HSE gives Zr on Mo's site beside an adatom of H in free-standing monolayer 2H-MoS2 (remark: the same atoms are lower as another defect; the spin is unsure; such sites, shapes and spins missed their lab check) an overall spin moment when the charge is +1 of 2 Bohr magnetons.